Measurements on SnTe (Fm-3m) find a band gap of 0.3 eV (0 K). HSE06 hybrid DFT predicts that SnTe (tin telluride) [P63/mmc, No. 194] (started as wurtzite) has a calculated direct gap Eg,dir of 0.733 eV and a median energy of optical transitions of 1.930 eV.

HSE06 hybrid DFT predicts that AgCuHgSnTe4 [I-4, No. 82] (-3% uniaxial strain along [100]) has a calculated direct gap Eg,dir of 0.208 eV.

rev-vdW-DF2 predicts that C10H8Br2Cl2Sb2Pt [P-1, No. 2] has a calculated direct gap Eg,dir of 0.363 eV.

rVV10 predicts that C22H18Cl2N2Pd [P-1] (at 6 GPa) has a calculated direct gap Eg,dir of 2.321 eV.